Cs3 F9 Na2 Y1 (space group P3̄m1) / r2SCAN meta-GGA / NN Y–F separation 2.17 Å / NN Na–F separation 2.26 Å / NN Cs–F separation 3.13 Å
ytterbium(II) bromide (space group Pnnm) / r2SCAN+rVV10 / NN Yb–Br separation 2.87 Å
Fe1 Ni1 Rh1 Ta1 (space group Pmmm) / r2SCAN meta-GGA / NN Ni–Rh separation 2.65 Å / NN Ta–Fe separation 2.65 Å
Sc2Pd2Zn (space group Immm) / r2SCAN meta-GGA / NN Pd–Zn separation 2.58 Å / NN Sc–Pd separation 2.71 Å
Co1 Cs1 Gd1 O3 (space group Cmcm) / r2SCAN+U / NN Co–O separation 1.92 Å / NN Gd–O separation 2.33 Å / NN Cs–O separation 3.18 Å
Tl2HfI5Br (space group I4mm) / r2SCAN+rVV10 / NN Hf–Br separation 2.56 Å / NN Hf–I separation 2.81 Å / NN Tl–I separation 3.63 Å
Ba1 Ca1 Pb1 (space group Pnma) / r2SCAN meta-GGA / NN Ca–Pb separation 3.28 Å / NN Ba–Pb separation 3.62 Å
Ir1 S4 V2 (space group C2/m) / r2SCAN meta-GGA / NN V–S separation 2.35 Å / NN Ir–S separation 2.37 Å
Br8 Hg1 Na3 Tl3 (space group R3̄m) / r2SCAN+rVV10 / NN Hg–Br separation 2.85 Å / NN Na–Br separation 2.95 Å / NN Tl–Br separation 3.29 Å
MgNiPdGa (space group F-43m) / r2SCAN meta-GGA / NN Mg–Ni separation 2.62 Å / NN Mg–Pd separation 2.62 Å / NN Ni–Ga separation 2.62 Å
Au3 La3 Pd2 (space group Cmcm) / r2SCAN meta-GGA / NN Pd–Au separation 2.76 Å / NN La–Au separation 2.99 Å / NN La–Pd separation 3.06 Å
Ga5 In1 Zn1 (space group P4/mmm) / r2SCAN meta-GGA / NN Zn–Ga separation 2.64 Å / NN In–Ga separation 2.90 Å
Bi2 Te6 Tl3 U1 (space group C2/m) / r2SCAN+rVV10 / NN Bi–Te separation 3.15 Å / NN U–Te separation 3.17 Å / NN Tl–Te separation 3.41 Å
Cl4 Tl1 Y1 (space group C2/c) / r2SCAN+rVV10 / NN Y–Cl separation 2.56 Å / NN Tl–Cl separation 3.11 Å
La1 Na1 O12 Sr2 Ti4 (space group P4̄2m) / r2SCAN meta-GGA / NN Ti–O separation 1.94 Å / NN La–O separation 2.53 Å / NN Sr–O separation 2.59 Å / NN Na–O separation 2.60 Å
In1 Mg2 Sr5 (space group Pbam) / r2SCAN meta-GGA / NN Sr–In separation 3.37 Å / NN Sr–Mg separation 3.63 Å
La4 O4 Te3 (space group Amm2) / r2SCAN meta-GGA / NN La–O separation 2.35 Å / Te–Te nearest-neighbor distance 2.86 Å
V2RhAu (space group P4/mmm) / r2SCAN meta-GGA / NN Rh–Au separation 2.72 Å / V–V nearest-neighbor distance 2.72 Å
Al1 O8 Rb1 Ti3 (space group Cm) / r2SCAN meta-GGA / NN Ti–O separation 1.85 Å / NN Al–O separation 1.86 Å / Rb–Rb nearest-neighbor distance 2.96 Å
Li2 O3 Ta1 (space group Fddd) / r2SCAN meta-GGA / NN Ta–O separation 1.97 Å / NN Li–O separation 2.00 Å
Nb12Pt3In (space group Pmmm) / r2SCAN meta-GGA / Nb–Nb nearest-neighbor distance 2.50 Å / NN Nb–Pt separation 2.88 Å / NN Nb–In separation 2.92 Å
Al1 Ir1 Pt1 Ti1 (space group I4̄m2) / r2SCAN meta-GGA / NN Ir–Al separation 2.70 Å / NN Ti–Ir separation 2.70 Å / NN Ti–Pt separation 2.70 Å
C₁₃H₁₃Cl₄N₂OSb (space group P1̄) / r2SCAN+rVV10 / NN H–O separation 0.97 Å / NN N–H separation 1.05 Å / NN H–C separation 1.08 Å / NN N–C separation 1.32 Å / C–C nearest-neighbor distance 1.36 Å / NN H–Cl separation 2.14 Å
Np1 O6 Sb1 Tl1 (space group Imma) / r2SCAN meta-GGA / NN Sb–O separation 1.97 Å / NN Np–O separation 2.04 Å / NN Tl–O separation 2.66 Å
ZrNiPdSn (space group F-43m) / r2SCAN meta-GGA / NN Ni–Sn separation 2.79 Å / NN Zr–Ni separation 2.79 Å / NN Zr–Pd separation 2.79 Å
Ga5 Ru6 Ti1 (space group Cmmm) / r2SCAN meta-GGA / NN Ru–Ga separation 2.56 Å / NN Ti–Ru separation 2.63 Å
Ag2 F6 Li1 Sc1 (space group P2₁/c) / r2SCAN meta-GGA / NN Sc–F separation 2.02 Å / NN Li–F separation 2.03 Å / NN Ag–F separation 2.42 Å
Cu1 Nb3 (space group P4/nmm) / r2SCAN meta-GGA / Cu–Cu nearest-neighbor distance 2.62 Å / NN Nb–Cu separation 2.67 Å / Nb–Nb nearest-neighbor distance 2.81 Å
La4Zn2InAl (space group R-3m) / r2SCAN meta-GGA / NN La–Al separation 3.24 Å / NN La–Zn separation 3.24 Å / NN La–In separation 3.35 Å
Mn1 Si1 Zr1 (space group P6̄2m) / r2SCAN meta-GGA / NN Mn–Si separation 2.49 Å / NN Zr–Si separation 2.76 Å
Ba1 Ce1 Cl4 (space group C2/c) / r2SCAN+U / NN Ce–Cl separation 2.99 Å / NN Ba–Cl separation 3.16 Å
Cu3 Ga7 Se12 (space group Cm) / r2SCAN meta-GGA / NN Ga–Se separation 2.31 Å / NN Cu–Se separation 2.35 Å